Calculated properties

## TiVCrMn (P4mm), (110) surface, 10.2 Å film
HSE06 results
work function: 4.69 eV

## Au6CuAl2 (Fmmm)
PET-OMat-S (machine-learned potential) results
lowest optical phonon at the zone centre (negative if imaginary): 40.65 cm⁻¹

## Sr2P2O7 (C2/m, monoclinic)
PBEsol results
static permittivity: 7.9
expt.: Sr2P2O7 (α, Pnma): static permittivity 7.1 (ceramic, microwave frequency)

## ZnAlSbTe (R3m), (11-20) surface, 4.3 Å film
TM results
electron affinity: 3.41 eV

## MnRh2Ga4 (P4/mmm)
r²SCAN results
density of states within about 0.4 eV of the Fermi level: 0.378 states/eV per atom
largest spin moment on one atom: 3.516 μB

## NbNi2 (Fd-3m, cubic)
r²SCAN results
density of states within about 0.4 eV of the Fermi level: 1.369 states/eV per atom

## Ag2In (P-6m2), Sn substituting for In (site 1 of 3), 1 in 16
r²SCAN results
lattice constant a: 3.083 Å
lattice constant c: 28.37 Å
mean distance from the doped site to its 12 nearest neighbours: 3.062 Å
change in volume per atom: 0.312 %

## (010) Ba4SrAu surface (P21/m, monoclinic), 12.5 Å film
r²SCAN+D3(BJ)-ATM results
calculated band gap: 0.00 eV

## Sr3Pt4Al4 (I-42m, tetragonal)
GAM results
density of states within about 0.4 eV of the Fermi level: 0.438 states/eV per atom

## CsAg3Br6 (P1)
r²SCAN0 results
calculated widest gap near the Fermi level: 2.919 eV

## Rh5Zn, (101)-oriented slab, about 10 Å thick ({331} on the underlying cubic axes)
PBEsol results
lattice constant a: 2.692 Å
lattice constant b: 11.45 Å
mean distance to the nearest neighbour: 2.591 Å
height between the outermost atoms: 9.359 Å

## Ga4AlP3As2 (R3m), In substituting for Ga (site 1 of 4), 1 in 16
SevenNet-l3i5 (machine-learned potential) results
substitution energy: 0.53 eV

## CaNi5 (P6/mmm, hexagonal)
PBEsol+DMFT results
largest lasting moment of a d shell in the paramagnet: 0.334 μB
largest instantaneous moment of a d shell: 1.014 μB

## Ga3PAsSb (P21, monoclinic), substitutional tellurium on the antimony site (Te_Sb), 1 in 8
r²SCAN results
remark: doubtful
substitution energy: 0.38 eV

## LiMnO2 (Fddd, orthorhombic), substitutional zinc on the lithium site (Zn_Li), 1 in 8
optPBE-vdW results
net spin moment of the cell: 1 μB
largest spin moment on one atom: 4.247 μB

## (0001) TiCu3 surface (P63/mmc, hexagonal), 8.3 Å film
HSE06 results
calculated band gap: 0.00 eV

## Ba3Sc2BiO9 (P-3m1, trigonal), neutral vacancy on the barium sublattice (V_Ba) (site 2 of 2), 30-atom cell, from the pure elements
PBEsol results
defect formation energy: 9.52 eV

## NpOS (P4/nmm)
r²SCAN results
largest spin moment on one atom: 2.740 μB

## CsCl-type NiMn, substitutional bismuth on the nickel site (Bi_Ni), 25% Bi
HSE06 results
remark: doubtful
density of states within about 0.4 eV of the Fermi level: 0.147 states/eV per atom
spin polarisation near the Fermi level: 68.53 %
net spin moment of the cell: 19 μB
largest spin moment on one atom: 4.253 μB

## ZrTi2N (Cmmm, orthorhombic), neutral vacancy on the titanium sublattice (V_Ti), 36-atom cell
r²SCAN results
density of states within about 0.4 eV of the Fermi level: 0.676 states/eV per atom

## YAlGeO5 (Pbam, orthorhombic), substitutional silicon on the germanium site (Si_Ge), 1 in 4
PBEsol results
calculated widest gap near the Fermi level: 4.211 eV
calculated gap between filled and empty levels: 4.211 eV

## HfNb2Al2 (P4/mbm, tetragonal), substitutional mercury on the aluminum site (Hg_Al), 1 in 12
PBEsol results
substitution energy: 1.47 eV

## RbCrI3 (P-1, triclinic), neutral vacancy on the chromium sublattice (V_Cr) (site 2 of 2), 30-atom cell
PBEsol results
mean outward shift of the defect site's first shell of neighbours: 0.177 Å
largest shift of a host atom: 0.333 Å

## NaSrRu2O6 (Pmc21, orthorhombic), neutral strontium-on-sodium antisite defect (Sr_Na), 40-atom cell
PBEsol results
remark: doubtful
spin polarisation near the Fermi level: 5.98 %